Computed values

With binary-encounter-Bethe (BEB) theory on G0W0 levels//ωB97X-D3(BJ), we obtain for gaseous GeH3(hmds) (name: (bis(trimethylsilyl)amino)germane) (remark: not checked against measurements) a total EI cross section (70 eV) of 33.1 Å², a total EI cross section (100 eV) of 31.5 Å², a total EI cross section (200 eV) of 24.2 Å², a total EI cross section (500 eV) of 13.8 Å² and a total EI cross section (1000 eV) of 8.29 Å².
With r²SCAN, we obtain for Bi solute in cubic TiC in Fm-3m, no. 225 (chemical potentials bounded by the elemental phases or spontaneous vacancy formation, competing compounds not considered) (remark: this method missed its lab check) an activation energy for C-vacancy-mediated diffusion at equilibrium under Ti-rich conditions, referenced to the most stable site of 3.02 eV and an equilibrium activation energy for diffusion by the C vacancy mechanism, relative to its most stable site (C-rich limit) of 4.52 eV.
With DD-PBE0 on HSE06 geometries, we obtain for Si_P in zinc-blende InP in F-43m, no. 216 (charge 0, spin 1/2, about Cs symmetry, nucleus: P with 4 In at 2.56 to 2.59 Å, 4.14 Å from the atom with the most spin, mean of 2 alike) (remark: sensitive to the k-mesh) a net spin within the atom's Voronoi cell of 0.053 electrons.
With r2SCAN ΔSCF on r2SCAN+rVV10 geometries, we obtain for a C atom (bonded to 3 H and C; one of 2 alike) of intact adsorbed AlMe2(OiPr) on hydroxyl-covered monoclinic ZrO2(-111) with a bridging OH density of 4.5 × 10¹⁴ cm⁻² (at a coverage of 0.75/nm²) (remark: its lab check passed, but had no case like this; a bond of the surface opens) a BE(C 1s) relative to E_vac of the surface prior to adsorption (single-line experimental calibration) of 289.28 eV.
Calculations on La on Hf's site next to interstitial Cu in monoclinic HfO2 in P21/c (charge -2) with r²SCAN yield a Hf QTAIM charge (single atom, 2.7 Å from the defect centre, higher-valued of 2 site types there) of 2.57 e, a QTAIM charge of a single Hf atom 2.8 Å away from the defect centre of 2.55 e, a QTAIM charge of a single O atom 3.2 Å away from the defect centre of -1.28 e, a QTAIM charge of a single O atom 3.3 Å away from the defect centre of -1.35 e, a QTAIM charge of a single O atom 3.4 Å away from the defect centre of -1.35 e and a QTAIM charge of a single O atom 3.5 Å away from the defect centre of -1.35 e.
Calculations on an O atom (bonded to 4 Zn at 1.93 to 1.99 Å) in non-crystalline In–Ga–Zn oxide with [In]:[Ga]:[Zn] = 1:1:4 (non-defective cell, melt-quench realization 6) with LAK on r2SCAN geometries (remark: such values missed their lab check; a learned potential made the glass) yield an oxygen-17 quadrupolar coupling C_Q of 1.12 MHz.
With r2SCAN+rVV10, we obtain for Pt(MeCp)Me3 adsorbed on bare GaN(10-10) (coverage 1.01 per nm², reacted: split into PtC8H13 (on Ga and N) and CH3 (on Ga), 4 Pt-C bonds opened) (remark: not checked against measurements; other products may be lower) a ΔE_ads, reactive, from the gas phase (exothermic < 0) of -2.64 eV.
With HSE06 (relaxed in HSE06), we obtain for amorphous tin zinc oxide (Sn:Zn = 1:1 in atomic ratio) with interstitial hydrogen (155-atom supercell, sample 2) (remark: a learned potential made the glass; not checked against measurements; the RPA puts such levels lower in energy) an energy separation E_C − E_T for the +1/-1 transition between the lowest-energy sites of the two charge states of -0.50 eV.
Calculations on the ligand-exchange pathway from TaH2(CH3O)3 + SiH4 to TaH3(CH3O)2 + SiH3OCH3 in the gas phase with PW6B95-D3(BJ) on a saddle from the learned potential OrbMol-v2 (remark: not checked against measurements; DFT didn't confirm this saddle) yield a saddle-point electronic energy on the singlet PES relative to the reactant asymptote of 2.4 kJ/mol.
Calculations on As_O in B4 ZnO (total spin moment of 2 μB in the +1 charge state and 1 μB in the 0 charge state) with DD-r2SCAN (remark: such values missed their lab check) yield a PL FWHM (0 K, electron capture, initial charge +1) of 0.36 eV.
Calculations on Rh_Hf in ordered Hf0.5Zr0.5O2 in P21, no. 4 (alloy with ordered site occupancies, growth conditions best suited to forming the defect, μ_Rh − μ_Rh(elemental) = -0.32 eV, μ_Hf − μ_Hf(elemental) = -8.85 eV) with r2SCAN with HSE06 band edges (remark: not checked against measurements) yield a defect formation energy ΔH_D,q (q = -4, E_F = E_V) of 16.12 eV and an E_form (E_F at midgap) of 0.81 eV.
Calculations on the gas-phase oxidative addition Rh(EtCp) + PH3 → RhH(EtCp)(PH2) with ωB97M-V//ωB97X-D3(BJ) (remark: this method missed its lab check on activation energies) yield a relative enthalpy of the triplet transition state for step 2 of 2 at 298 K (separated reactants = 0) of -101.2 kJ/mol.
With r²SCAN, we obtain for an O atom (bonded to 2 In, 1 Ga and 1 Zn; 3.42 Å from the defect) at an O vacancy with one H 3.8 Å away (charge -1; as H on metal; the missing O was bonded to 3 Ga; the metals nearest to the vacant site are Ga at 1.4 Å, In at 2.1 Å, Zn at 2.4 Å, Ga at 3.3 Å and Ga at 3.4 Å) in non-crystalline In–Ga–Zn oxide with [In]:[Ga]:[Zn] = 1:3:2 (remark: not checked against measurements; a learned potential made the glass; metals trap two of the electrons, and in HSE06 such forms are almost never as stable as charge +1; without the cell's charged background, about 0.2 eV higher per unit of positive charge; with the core hole its sign may differ) an initial-state O 1s core-level shift (CLS) from the mean O binding energy in the defect-free film of 0.24 eV and an initial-state O 1s core-level shift (CLS) from the same atom's binding energy in the pristine structure of -0.14 eV.
With B3LYP-D4/C-PCM, we obtain for the aqueous oxidation of the Si-Si bond of SiH2-SiH2 in the ring SiH2(SiH2)5 (a cluster model of amorphous silicon) by H2O2 (3 extra explicit H2O, [etchant] = 1 M, multistep oxidation pathway) (remark: this method missed its lab check) a rise in G at 25 °C evaluated between the same two points as the ωB97M-V barrier of 131.2 kJ/mol.
With rev-vdW-DF2, we obtain for SiH3N(CH3)2 adsorbed on Ni-terminated δ-Ni2Si(100) (axes b < a < c) precovered with 22.9 Ni per nm² (supercell area of 1.05 nm²) (remark: a pose with a barely broken bond is lower; an adsorbed state may be short-lived; it may split as it lands) a shortest Si–Ni bond length between adsorbate and surface of 2.31 Å, a shortest H–Ni bond length between adsorbate and surface of 1.51 Å, a C–N bond length in the adsorbate of 1.45 Å, a N–Si bond length in the adsorbate of 1.77 Å and a maximum Si-H bond length within the adsorbate of 1.82 Å.
Calculations on a Sn atom (bonded to 3 Co of the surface) of reacted SnCl4 (split into Sn (on Co) and 4 × Cl (on Co)) on bare Co(0001) slab (at a coverage of 1.19/nm²) with r2SCAN ΔSCF on r2SCAN+rVV10 geometries (remark: not checked against measurements; other products may be lower) yield a XPS chemical shift of Sn 3d5/2 vs. Sn bonded to 4 Cl in SnCl4(g) (adsorbate-free surface work function added) of -5.28 eV, a tin 3d5/2 chemical shift (initial-state part, relative to tin bonded to 4 Cl in SnCl4 vapour, after adding the work function of the surface without adsorbates) of -1.84 eV and a final-state (FS) term of the Sn 3d5/2 CLS (ref. Sn bound to 4 Cl in SnCl4 gas, adsorbate-free surface WF added) of -3.44 eV.
Calculations on the reaction Li* + F* + Hdmae(g) → Li(dmae)* + HF(g) (dmae = 2-dimethylaminoethoxide) at a top Li atom (originally bonded to 5 F) on (100) facet of LiF (1.18 nm² supercell) with r2SCAN+rVV10 (remark: not checked against measurements) yield a ΔE_uptake of the ligand of 0.67 eV.
Calculations on Ti_Al at the Σ5 (210)[001] STGB of CsCl-type RuAl (solute concentration at the boundary of 1 atom/1.19 nm²) with PBEsol (remark: not checked against measurements) yield a ΔW_sep per solute atom (Rice-Wang), solute at the most stable site of either fracture surface, negative for embrittlement of 0.11 eV.
With HSE06, we obtain for an added Br atom (bonded to 1 Si at 2.19 Å; 1.0 Å into the amorphous SiO2 from the interface) at a Si dangling bond (backed by two N and one O) with added Br (charge 0; 0.2 Å into the amorphous SiO2 from the interface) in a stack of SiO2 on Si3N4 (remark: one small model of the interface) a bromine partial atomic charge (IAO scheme, ground state) of -0.18 e.
With r2SCAN+rVV10, we obtain for the reaction Si* + F* + iPrOH(g) → Si(OiPr)* + HF(g) at a top Si atom (originally bonded to 3 N and 1 F) on β-Si3N4(0001) with 6.0 F and 6.0 NH per nm² (1.50 nm² cell) (remark: not checked against measurements) a ΔE_uptake of the ligand of 0.26 eV.
With optB88-vdW on rev-vdW-DF2 geometries, we obtain for an ordered monolayer of the carboxylic acid C13H26O2 (R-COOH → RCOO* + ½ H2, R = dodecyl) on adsorbate-free Al(111) surface (coverage 4.84 molecules nm⁻², 1 per surface cell) (remark: not checked against measurements; noisy by about 0.05 eV) a φ (uncoated substrate) of 4.26 eV.
Calculations on an In atom (bonded to 6 O; 3.82 Å from the defect) at an O vacancy (charge 0; the missing O was bonded to 2 In and 2 Zn; nearest metals Zn at 1.7 Å, In at 1.8 Å, In at 2.1 Å, Zn at 2.3 Å and Zn at 3.0 Å) in amorphous ternary oxide containing indium and zinc in a mole ratio of 1 to 1 with r²SCAN (remark: such values missed their lab check, which had only other elements; a learned potential made the glass) yield a ¹¹⁵In C_Q of 248 MHz and an asymmetry parameter of the nuclear quadrupole interaction of 0.37.
Calculations on the (C_Ge + v_Ge) complex in diamond-cubic Ge in Fd-3m, no. 227 (at the measured lattice, charge -1, spin 1/2, about Cs symmetry, nucleus: C with 3 Ge at 1.99 to 2.00 Å, part of the defect and with the most spin) with r2SCAN on HSE06 geometries (remark: sensitive to the k-mesh) yield a net spin within the atom's Voronoi cell of 0.583 electrons.
With r2SCAN with HSE06 band edges + a polaron self-interaction correction, we obtain for Li_Si in orthorhombic Si2CN4 in Aea2, no. 41 (chemical potentials referenced to the elemental phases) (remark: not checked against measurements) an E_form (E_F at midgap) of 4.48 eV and a defect charge state q (E_F at midgap) of -2 e.